Sc-Ti-Zn compound ScTi2Zn6 (P6/mmm)
functional: r2SCAN
absolute value of the nuclear quadrupole coupling constant of titanium: 32.7 MHz
highest-frequency Ti NQR line: 7.01 MHz
EFG V_zz (Zn): 5.93 ×10²¹ V/m²
Zn-site field-gradient asymmetry parameter: 0.01
absolute value of the nuclear quadrupole coupling constant of zinc: 17.5 MHz
highest-frequency Zn NQR line: 5.25 MHz

Sr-Cu-Ag compound Sr2CuAg3 (Fmmm)
functional: r2SCAN
g(E_F): 0.36 per eV per atom

Li4Ba3Si2N6 (C2/m)
functional: r2SCAN
ΔE_f: -0.97 eV atom⁻¹

Fe-Ir-Pt compound Fe2IrPt8 (C2/m)
functional: r2SCAN
density of states at the Fermi level with spin-orbit coupling: 0.88 per eV per atom
cohesive energy including spin-orbit coupling: 5.30 eV atom⁻¹

rubidium mercury zinc chloride (RbHgZnCl5) (C2/c)
functional: r²SCAN+rVV10
cell volume per atom: 27.7 Å³/atom

TlAl(CO3)2 (R-3)
functional: r2SCAN
electron eff. mass (ab plane): 0.69 m_0
electron effective mass m_e* along the c direction: 9.2 m_0

C30H28N2NiS4 (P-1)
functional: r²SCAN+rVV10
NN H–C separation: 1.08 Å
NN N–C separation: 1.32 Å
C–C nearest-neighbor distance: 1.39 Å
NN C–S separation: 1.72 Å
NN Ni–S separation: 2.19 Å

titanium(IV) oxide-II
functional: r2SCAN
C44: 92.3 GPa
C55: 131 GPa
C66: 71.9 GPa

Ca-Pt-Cu compound Ca2PtCu (Amm2)
functional: r2SCAN
real part of the dielectric constant at a wavelength of 633 nm: -1.8
imaginary relative permittivity (2nk) at 633 nm: 13

LaSiF7 (P21/c)
functional: r2SCAN
lanthanum 5d occupation number per atom: 0.8
La 5d-band center vs. VBM (occupied states): -2.36 eV
lanthanum 4f occupation number per atom: 0.2
La 4f-band center vs. VBM (occupied states): -1.44 eV
silicon 3p occupation number per atom: 0.6
Si 3p-band center vs. VBM (occupied states): -4.17 eV

LiTl2SbSe4 (I-4)
functional: r²SCAN+rVV10 shifted to the HSE06 gap
n_∞: 2.77
electronic part of the relative permittivity (ε_el): 7.69
index of refraction at 589 nm: 3.45
long-wavelength Δn: 0.238
birefringence at 589 nm: 0.496
photon energy at which the direct absorption coefficient reaches 1 μm⁻¹: 1.98 eV

C15H23NO5 (P1)
functional: r²SCAN+rVV10
carbon 2p occupation number per atom: 2.7
C 2p-band center vs. VBM (occupied states): -5.29 eV
hydrogen 1s occupation number per atom: 0.7
H 1s-band center vs. VBM (occupied states): -5.35 eV
oxygen 2p occupation number per atom: 4.4
O 2p-band center vs. VBM (occupied states): -3.98 eV

HfMn2Ga4 (I4/mmm)
functional: r2SCAN
density of states at the Fermi level with spin-orbit coupling: 0.37 per eV per atom

palladium bismuth antimonide (Pd6BiSb2) (P-62m)
functional: r2SCAN
Pd 4d partial density of states at the Fermi level per eV per Pd atom: 0.42
Bi 6s partial density of states at the Fermi level per eV per Bi atom: 0.12
Bi 6p partial density of states at the Fermi level per eV per Bi atom: 0.69
Sb 5s partial density of states at the Fermi level per eV per Sb atom: 0.17
Sb 5p partial density of states at the Fermi level per eV per Sb atom: 0.61

LaAuOTe (Cmme)
functional: r2SCAN
C44: 17.2 GPa
C55: 46.0 GPa
C66: 35.0 GPa

silver palladium telluride (AgPd2Te6) (C2/m)
functional: r²SCAN+rVV10
interband part of Im ε(ω) at a photon energy of 3 eV: 7.2
interband part of Im ε(ω) at a photon energy of 5 eV: 5.5